[rVV10] monoclinic Bi3Y3La3Te2Se [Cm, no. 8] (remark: doubtful: it includes the strain energy of another functional's geometry): formation energy referenced to the R3m phases of LaYBiTe and LaYBiSe = 6.526 meV per atom